{"formula": "SnGeSi4", "sg": "Imm2", "case": "neutral Si vacancy (next to 2 Ge and 2 Si), 30-atom cell, from the pure elements", "xc": "revPBE", "remark": "doubtful: it includes the strain energy of another functional's geometry", "defect formation energy [eV]": 2.8}
{"formula": "Ga3AsSb2", "sg": "#44", "case": "neutral As vacancy (V_As), 30-atom cell, from the pure elements", "xc": "DFT-PBEsol", "defect formation energy [eV]": 2.8}
{"formula": "LiH2N", "sg": "#5", "case": "neutral Li vacancy (V_Li) (4-fold site), 32-atom cell, from the pure elements", "xc": "revPBE", "defect formation energy [eV]": 3.4}
{"formula": "GeSi2O6", "sg": "#5", "case": "neutral O vacancy (V_O) (site 3 of 3), 36-atom cell, from the pure elements", "xc": "DFT (LDA)", "remark": "doubtful: it includes the strain energy of another functional's geometry", "defect formation energy [eV]": 5.8}
{"formula": "ordered W0.5Mo0.5Se1.5Te0.5", "sg": "#156", "case": "neutral Li at an interstitial site (Li_i), 24-atom cell, from the pure elements", "xc": "DFT-PBE", "remark": "doubtful: it includes the strain energy of another functional's geometry", "defect formation energy [eV]": 0.3}
{"formula": "ordered YSc1.5Al0.5N3", "sg": "#12", "case": "neutral N interstitial (N_i), 36-atom cell, from the pure elements", "xc": "DFT-PBE", "defect formation energy [eV]": 2.1}
{"formula": "ordered Cs0.5Na0.5HO", "sg": "#6", "case": "neutral Na interstitial (Na_i), 48-atom cell, from the pure elements", "xc": "DFT-PBEsol", "remark": "doubtful: it includes the strain energy of another functional's geometry", "defect formation energy [eV]": 0.3}
{"formula": "c-BP", "case": "neutral P vacancy (V_P), 54-atom cell, P-rich", "xc": "DFT-PBEsol", "defect formation energy [eV]": 5.7}
{"formula": "ordered GaP0.5As0.5", "sg": "#8", "case": "neutral P vacancy (V_P) (site 1 of 2), 32-atom cell, from the pure elements", "xc": "DFT-r2SCAN", "defect formation energy [eV]": 3.8}
{"formula": "ordered W0.5Mo0.5SeS", "sg": "#156", "case": "neutral W vacancy (V_W) (next to 6 S), 36-atom cell, from the pure elements", "xc": "DFT (LDA)", "remark": "doubtful: it includes the strain energy of another functional's geometry", "defect formation energy [eV]": 5.8}
{"formula": "Pb4SnS4Te", "sg": "#8", "case": "neutral Pb vacancy (V_Pb) (site 1 of 4), 30-atom cell, from the pure elements", "xc": "PET-OMAD-S (machine-learned potential)", "defect formation energy [eV]": 1.2}
{"formula": "ordered Si0.5Ge0.5", "sg": "#156", "case": "neutral Ge vacancy (V_Ge) (next to 1 Ge and 3 Si), 32-atom cell, Ge-rich", "xc": "PET-OMat-S (machine-learned potential)", "defect formation energy [eV]": 3.1}
{"formula": "ordered W0.75Mo0.25Se2", "sg": "#25", "case": "neutral Se vacancy (V_Se) (site 4 of 4), 24-atom cell, from the pure elements", "xc": "r²SCAN+rVV10", "remark": "doubtful: it includes the strain energy of another functional's geometry", "defect formation energy [eV]": 3.3}
{"formula": "Mg2AgZn", "sg": "#225", "case": "neutral antisite Mg on the Zn sublattice (Mg_Zn), 32-atom cell, from the pure elements", "xc": "PET-MAD-S 1.6 (machine-learned potential)", "defect formation energy [eV]": 0.2}
{"formula": "ordered MoSe0.75Te1.25", "sg": "#8", "case": "neutral Te vacancy (V_Te) (site 3 of 5), 24-atom cell, from the pure elements", "xc": "DFT (LDA)", "remark": "doubtful: it includes the strain energy of another functional's geometry", "defect formation energy [eV]": 3.3}
{"formula": "W2As3", "sg": "#12", "case": "neutral W vacancy (V_W) (8-fold site), 30-atom cell, As-rich", "xc": "DFT-r2SCAN", "remark": "doubtful: it includes the strain energy of another functional's geometry", "defect formation energy [eV]": 1.5}